DFT results

formula; symmetry; case; method; remark; result
bare (0001) surface of β-Si3N4; -; "band of the C-C stretch of CH3 bonded to C (mixed with the N-C stretch of CH2 bonded to C and N; the 3rd highest in wavenumber of 3 such; one mode per cell) at the reacting site after the step Hf(NEtMe)4 → Hf(NEtMe)3* + NEtMe*, simulation cell of 1.5 nm²"; rev-vdW-DF2; "not checked against measurements; the product may have lower forms"; infrared intensity (per cell, field normal to the surface) 9.2 km/mol
hydroxylated monoclinic HfO2(-111) slab carrying 2.3 bridging and 2.3 terminal OH groups per square nanometer; -; "band of the skeletal bend at Hf bonded to five O (mixed with the Hf-O stretch of O bonded to C and two Hf; 2 modes per cell) at the reacting site after the step O-H* + Hf(OMe)4 → O-Hf(OMe)3* + MeOH, simulation cell of 1.3 nm²"; rev-vdW-DF2; "not checked against measurements; the product may have lower forms; less sure, as it couples to atoms that were held"; infrared intensity (per cell, field normal to the surface) 15 km/mol
hydroxylated (-111)-oriented monoclinic ZrO2 surface with 4.5 × 10¹⁴ bridging OH/cm²; -; "band of the bend of OH bonded to two Zr (the higher in wavenumber of 2 such; one mode per cell) at the reacting site before the step O-H* + O-HfCl3* → (O)2HfCl2* + HCl (earlier: HfCl4 binds at O-H and loses Cl as HCl), simulation cell of 1.3 nm²"; GGA-PBEsol; such values missed their lab check in r2SCAN+rVV10; harmonic wavenumber 808 cm-1
a-InGaZnO (In:Ga:Zn = 10:1:1); -; "In atom (bonded to 4 O; to 5 O without the defect; 3.29 Å from the defect) at interstitial H (charge -1; as a hydroxyl; nearest metals In at 2.4 Å, In at 2.5 Å, In at 2.7 Å, In at 2.9 Å and Ga at 3.2 Å)"; r²SCAN; "not checked against measurements; a learned potential made the glass; it may ionize in a larger cell; metals trap two of the electrons, and in HSE06 such forms are almost never as stable as charge +1; includes a lasting rearrangement of the glass; without the cell's charged background, about 0.2 eV higher per unit of positive charge; with the core hole its sign may differ"; "initial-state In 1s binding-energy shift (relative to its element's mean in the defect-free film) 0.79 eV; initial-state In 1s binding-energy shift (relative to the same atom without the defect) 0.54 eV"
reaction Al(CH3CH(CH2)CH3)(dmap)* → Al(dmap)* + CH3CH(CH2)CH3* on Al/Cu-terminated η2-CuAl(001) (axes b < c < a); -; dmap: 1-dimethylamino-2-propoxide; harmonic transition-state theory on optB88-vdW//rev-vdW-DF2; the same calculation in rev-vdW-DF2 missed its lab check on barriers; "log10 of the forward rate constant in s⁻¹ (200 °C) 3.1; log10 of the forward rate constant in s⁻¹ (300 °C) 4.8; log10 of the forward rate constant in s⁻¹ (400 °C) 6.0; log10 of the backward rate constant in s⁻¹ (300 °C, per site at unit coverages) 4.3"
near-interface Si dangling-bond defect (two Ge neighbors, one O neighbor) in HfO2/SiO2/strained Si0.75Ge0.25(001) (lattice-matched in plane to Si); -; 0.4 Å into the Si0.75Ge0.25 from interface 4, the lower (001) face of Si0.75Ge0.25 against SiO2, total charge 0, reaction: Si• + H2 → Si-H + H; RPBE; "one path at one site in one model; the same calculation in HSE06 missed its lab check"; reaction energy from separated reactants to separated products 1.10 eV
zinc-blende SiGe; #216; (V_{Si} + P_{Si}) complex, atomically ordered alloy, global-minimum geometry for each charge state q; HSEsol; "the spin is unsure; not checked against measurements"; "relaxation volume (charge 0) -19.3 Å³; slope of the formation energy with tensile biaxial strain in the (001) plane (charge 0, minimum over orientations) 49 meV/%; slope of the formation energy with tensile biaxial strain in the (001) plane (charge 0, maximum over orientations) 259 meV/%; slope of the formation energy with tensile strain under uniaxial stress along [110] (charge 0, minimum over orientations) -11 meV/%; slope of the formation energy with tensile strain under uniaxial stress along [110] (charge 0, maximum over orientations) 189 meV/%"
α-cristobalite SiO2(101) at a hydroxyl coverage of 4.9 nm⁻² (one OH per silanol Si); -; "reaction Si-O-H* + InMe3 → Si-O-InMe2* + CH4 (next cycle's ligand exchange; following O-H* + SiCl4 → O-SiCl3* + HCl and then O-SiCl3* + H2O → O-SiCl2(OH)* + HCl and then O-SiCl2(OH)* + H2O → O-SiCl(OH)2* + HCl and then O-SiCl(OH)2* + H2O → O-Si(OH)3* + HCl; the grafted Si is bonded to one O of the surface), simulation cell of area 1.63 nm²"; transition-state theory on r2SCAN+rVV10; this method missed its lab check on barriers; "log10 of the rate of crossing the barrier in s⁻¹ (from the gas at 1 Torr, per free site, 100 °C) 4.6; log10 of the rate of crossing the barrier in s⁻¹ (from the gas at 1 Torr, per free site, 200 °C) 3.8; log10 of the rate of crossing the barrier in s⁻¹ (from the gas at 1 Torr, per free site, 300 °C) 3.3; log10 of the rate of crossing the barrier in s⁻¹ (from the gas at 1 Torr, per free site, 400 °C) 3.0; log10 of the rate constant of crossing the barrier in s⁻¹ (from the adsorbed state, 100 °C) 5.4; log10 of the rate constant of crossing the barrier in s⁻¹ (from the adsorbed state, 200 °C) 7.0"
cobalt on Al sites in the NiAl(110) / Ta-terminated WC-type TaN(0001) coincidence interface; -; one solute atom per 1.51 nm², with TaN strained 1.5% and -0.6% to fit a 13:20 surface-cell match at 16.1° rotation; r²SCAN; "not checked against measurements; an idealized interface, with no sites tried inside the TaN; the host has moments that may be an artifact; its electronic state is unsure; the conductor would break within itself first"; free-surface segregation energy from a substitutional site in bulk NiAl (negative if bound) (solute on the TaN fracture surface) 1.13 eV
NO adsorbed on hydroxylated bixbyite In2O3(111), with 3.4 bridging OH per nm²; -; coverage 0.56 per nm², intact; r2SCAN+rVV10; not checked against measurements; adsorption energy (negative if bound) -0.42 eV
rutile titania; #136; V_{O}, net spin moment: 0 μB for charge +2, 1 μB for charge +1; HISS; "depends on the cell's size; from an extrapolated curve; such barriers missed their lab check, and real ones can be far lower"; "classical capture barrier from the configuration-coordinate curves (electron capture at charge +2) 0.02 eV; Marcus capture barrier (electron capture at charge +2) 0.02 eV"
the gas-phase protolysis TaI5 + CH3CH2OH → Ta(CH3CH2O)I4 + HI; -; -; PBE0-D3(BJ)//ωB97X-D3(BJ); the same calculation in ωB97M-V missed its lab check on transition metals' reaction enthalpies; reaction enthalpy at 298 K -49.6 kJ/mol